First-principles data

Formula, Space group, Case, Functional, Remark, Result
Ti3InN(110) [Pm-3m]/LaSb5O12(10-14) [R-3m], -, -, r²SCAN+rVV10, -, interfacial dipole shift -1.90 eV
Ge1 Hf1 Te1, "P4/nmm, #129", mobile holes (h⁺), HSE06 + SOC, -, "S (600 K, doping 1e+18 cm⁻³) 2 μV/K; S (600 K, doping 1e+19 cm⁻³) 2 μV/K; S (600 K, doping 1e+20 cm⁻³) 2 μV/K; S (600 K, doping 1e+21 cm⁻³) 0 μV/K"
HfZrO4, Cmmm, electrons, PBEsol on HSE06 bands + SOC, The power factor isn't converged with the carriers' mesh of wavevectors, all-valley density-of-states mass m_DOS at room temperature 1.9 m_e; band-edge effective density of states at room temperature 6.7 ×10¹⁹ per cm³; modelled thermoelectric power at 1 × 10¹⁸ carriers/cm³ and 300 K -540 μV/K; highest model-predicted power factor (PF) at room temperature 13 μW/(cm K²); optical permittivity ε_opt 4.20; low-frequency dielectric constant ε(0) 33.8
Ag1 Fe2 Ti3, "P4/mmm, #123", -, r²SCAN, -, total magnon bandwidth W_mag 488 meV; maximum magnon propagation speed 24 km/s; slowest magnon speed 15 km/s
F2 O1 Pt1, "Pca2_1, #29", fluorine on the oxygen site, HSE, -, acceptor ionization energy (0/-1) 1.89 eV; (0/-1) charge transition level below the CBM 0.53 eV
IrTe2/GaTe monolayer junction, -, -, r²SCAN+rVV10 with HSE06 band edges, "this method failed a lab check: a barrier's change between two contacts, against spectra", φBn 1.024 eV; φBp 1.099 eV
Ba2Pt4AuSn3, P-4m2, -, r²SCAN, -, Au quadrupolar coupling constant CQ (absolute value) 114 MHz; highest-frequency Au NQR line 57.0 MHz
Ti12IrIn3, P4/mmm, -, r²SCAN, -, Weiss temperature θW 455 K
Ca16 N34 Si17, "F-43m, #216", -, HSE, -, computed band gap 0.1 eV
Co2 Pd1 Ti3, "P4/mmm, #123", -, r²SCAN + SOC, -, magnetic anisotropy energy density -0.13 MJ/m³; E_MCA -0.035 meV per magnetic atom
CuSeO4 (copper(II) selenate), "P-1, #2", at 300 K, r²SCAN, -, median relaxation time of heat-carrying phonons along the lowest-κ direction 4.8 ps
orthorhombic lanthanum orthotantalate, -, tungsten replacing tantalum, r²SCAN with HSE06 band edges, "further charges may be stable; The perfect crystal gains by a distortion that a defect or a carrier set off in another calculation, so it is probably unstable at 0 K, and these numbers are for the undistorted form", emission bandwidth at room temperature for hole capture by a center of charge 0 0.69 eV
O3 Sr2 Zn1, "Pnma, #62", -, r²SCAN, -, Frohlich coupling strength for holes 4.63; E_bind of the hole polaron 289 meV
Cd1 Cu2 S2 Se2 Si1, "Fmm2, #42", -, r²SCAN, -, "RMS atomic displacement (Si, a axis, 298 K) 0.089 Å; RMS atomic displacement (Si, b axis, 298 K) 0.088 Å; rms thermal displacement of Si atoms parallel to c at 298 K 0.086 Å; RMS atomic displacement (Se, a axis, 298 K) 0.105 Å; RMS atomic displacement (Se, b axis, 298 K) 0.095 Å; rms thermal displacement of Se atoms parallel to c at 298 K 0.097 Å"
Co2 Ni1 Ti6, "Fmmm, #69", -, r²SCAN + SOC, -, orbital magnetic moment of nickel with spins along the a axis 0.024 μB
BaPdS2, Cmcm, -, GW (G0W0@r²SCAN), -, computed Eg (direct) 1.19 eV; computed band-gap energy (incl. SOC) 1.19 eV; computed minimum direct band gap with spin-orbit coupling 1.19 eV
calciotantite (CaTa4O11), -, mobile holes (h⁺), r²SCAN + SOC, -, maximum power factor divided by relaxation time at 600 K 18 ×10¹⁰ W/(m K² s)
Rb3V5O14, P31m, at 300 K, r²SCAN, -, κ_lat (c axis) 0.53 W/(m·K)
Fe14 Mn1 Si1, "Cmmm, #65", -, r²SCAN, -, incompressibility 158 GPa
Cl4 I3 K8, "C2/m, #12", -, r²SCAN+rVV10, -, heat of formation -1.8 eV atom⁻¹
grumiplucite (Bi2HgS4), C2/m, -, HSE06 + SOC, -, ni at 600 K 8.5e+13 cm⁻³
Au1 Bi1 O3, "Pbcm, #57", -, r²SCAN, -, Au quadrupolar coupling constant CQ (absolute value) 259 MHz; highest-frequency Au NQR line 130 MHz
Au1 Hf2 Rh2, "P4/mbm, #127", -, r²SCAN, -, Vzz at the Au nucleus 34.4 ×10²¹ V/m²; gold electric field gradient (EFG) asymmetry parameter 0.00; Au quadrupolar coupling constant CQ (absolute value) 455 MHz; highest-frequency Au NQR line 227 MHz
LaNbO4 (lanthanum orthoniobate), "I4_1/a, #88", fluorine replacing oxygen, r²SCAN with HSE06 band edges, further charges may be stable, classical barrier for nonradiative hole capture in charge state 0 3.29 eV
Ir1 Mn1 Ni14, "Amm2, #38", 193Ir Mössbauer effect, r²SCAN, -, electric quadrupole splitting at the iridium nucleus 0.24 mm/s; Vzz at the Ir nucleus 1.55 ×10²¹ V/m²; iridium electric field gradient (EFG) asymmetry parameter 0.30
TiSb2(112) [I4/mcm]/SiC(111)B [F-43m], -, -, r²SCAN+rVV10, -, shortest nearest-neighbor distance across the interface 2.16 Å
Te-for-Si substitution at the graded interface of SiO2 with (110)-oriented Si, -, 0.8×10¹⁴ per cm², r²SCAN, another sort of site lies lower; a nearly equal site gives another shift; an idealized interface; this method failed its lab check, "segregation energy relative to bulk silicon -0.71 eV; electron potential energy step due to the dopant, SiO2 side minus Si side -0.01 eV"
Y2O2(CN2), P63/mmc, holes, r²SCAN + SOC, -, maximum power factor divided by relaxation time at room temperature 19 ×10¹⁰ W/(m K² s); maximum power factor divided by relaxation time at 600 K 40 ×10¹⁰ W/(m K² s); maximum power factor divided by relaxation time at 900 K 53 ×10¹⁰ W/(m K² s)
CuPt-ordered InGaAs2, "R3m, #160", -, r²SCAN+rVV10, -, In root mean square displacement (1D RMSD) at 298 K 0.113 Å; Ga root mean square displacement (1D RMSD) at 298 K 0.104 Å; As root mean square displacement (1D RMSD) at 298 K 0.101 Å
"Ni-Nb amorphous alloy (29 at.% Nb, balance Ni)", -, -, r²SCAN, a learned potential made the glass; the density missed its lab check, mean coordination by solid-angle shells 12.193; mean bond length by solid-angle shells 2.614 Å
Ba4AgSbI2, P2/m, -, r²SCAN+rVV10, -, E above hull 64 meV per atom; energy of cohesion 3.47 eV atom⁻¹; DOS at EF 0.54 per eV per atom; bare Sommerfeld coefficient 10.16 mJ/(mol K²); ρ 4.94 g/cm^3; heat of formation with spin-orbit effects included -1.240 eV atom⁻¹
Ba2Ca(BO3)2, C2/m, -, r²SCAN, -, αa (300 K) 4.5 ×10⁻⁶ K⁻¹; αb (300 K) 9.1 ×10⁻⁶ K⁻¹; axial thermal expansivity αc at room temperature 17.0 ×10⁻⁶ K⁻¹